DFT results

FeCr2Se4 (C2/m), (110) surface, ending in Se over Cr by r2SCAN → height of occupied surface states above the valence-band maximum (VBM) 0.15 eV, mean tensile surface stress (τ11 + τ22)/2 0.6 N/m
ZrF4 (P21/c), (110) surface, ending in half a plane of F over F, half a plane of F and F by r2SCAN → height of occupied surface states above the valence-band maximum (VBM) 0.57 eV, mean tensile surface stress (τ11 + τ22)/2 0.0 N/m
F₆SnZn (0001) surface (R-3), terminated by half a layer of Zn over 3 F by r2SCAN → height of occupied surface states above the valence-band maximum (VBM) 0.48 eV, mean tensile surface stress (τ11 + τ22)/2 0.1 N/m
beta-CrK₂O₄ (010) surface, terminated by O over K₂CrO₂ by r2SCAN → height of occupied surface states above the valence-band maximum (VBM) 0.26 eV, mean tensile surface stress (τ11 + τ22)/2 0.0 N/m
cinnabar-type HgO (10-10) surface, terminated by O over Hg by r2SCAN+rVV10 → height of occupied surface states above the valence-band maximum (VBM) 0.22 eV, mean tensile surface stress (τ11 + τ22)/2 0.0 N/m
orthorhombic In₂O₁₂W₃ (100) surface, terminated by O over O and WO by r2SCAN → height of occupied surface states above the valence-band maximum (VBM) 0.48 eV, bulk CBM minus lowest unoccupied surface-state energy 0.15 eV, mean tensile surface stress (τ11 + τ22)/2 0.8 N/m
HfMgO₃ (11-20) surface (R3c), terminated by half a layer of O over O, half a layer of O and Mg₂Hf₂ by r2SCAN → height of occupied surface states above the valence-band maximum (VBM) 0.77 eV, bulk CBM minus lowest unoccupied surface-state energy 0.86 eV, mean tensile surface stress (τ11 + τ22)/2 3.9 N/m
F₈O₂SbTc (10-1) surface (P2₁/c), terminated by 2 F over F by r2SCAN+rVV10 → height of occupied surface states above the valence-band maximum (VBM) 0.11 eV, bulk CBM minus lowest unoccupied surface-state energy 0.55 eV, mean tensile surface stress (τ11 + τ22)/2 0.1 N/m
CLa₂N₂O₂ (10-10) surface (P-3m1), terminated by half a layer of CN₂ over LaO by r2SCAN → height of occupied surface states above the valence-band maximum (VBM) 0.68 eV, bulk CBM minus lowest unoccupied surface-state energy 0.34 eV, mean tensile surface stress (τ11 + τ22)/2 0.0 N/m
tetragonal S₂Si (101) surface (I-42d), terminated by half a layer of S over S and Si by r2SCAN → height of occupied surface states above the valence-band maximum (VBM) 1.62 eV, bulk CBM minus lowest unoccupied surface-state energy 0.81 eV, mean tensile surface stress (τ11 + τ22)/2 0.0 N/m
tetragonal AgInS₂ (102) surface, terminated by AgInS₂ over AgInS₂ by r2SCAN → height of occupied surface states above the valence-band maximum (VBM) 0.18 eV, mean tensile surface stress (τ11 + τ22)/2 0.2 N/m
α-FeNaO₂ (10-11) surface, terminated by half a layer of Na over O by r2SCAN+U → height of occupied surface states above the valence-band maximum (VBM) 0.78 eV, mean tensile surface stress (τ11 + τ22)/2 1.1 N/m
O₅PbTi₂ (011) surface (Pmmn), terminated by O over Pb by r2SCAN → height of occupied surface states above the valence-band maximum (VBM) 0.46 eV, bulk CBM minus lowest unoccupied surface-state energy 0.30 eV, mean tensile surface stress (τ11 + τ22)/2 2.3 N/m
Ba₃O₈Ta₂ (01-15) surface (R-3m), terminated by O over 2 O by r2SCAN → height of occupied surface states above the valence-band maximum (VBM) 0.35 eV, bulk CBM minus lowest unoccupied surface-state energy 0.23 eV, mean tensile surface stress (τ11 + τ22)/2 0.8 N/m
alpha-CdP₂ (010) surface, terminated by P over Cd by r2SCAN → height of occupied surface states above the valence-band maximum (VBM) 0.48 eV, bulk CBM minus lowest unoccupied surface-state energy 0.81 eV, mean tensile surface stress (τ11 + τ22)/2 0.5 N/m
In4GeS4 (Pa-3), (110) surface, ending in half a plane of In2Ge2S2 over In by r2SCAN → height of occupied surface states above the valence-band maximum (VBM) 0.37 eV, mean tensile surface stress (τ11 + τ22)/2 0.1 N/m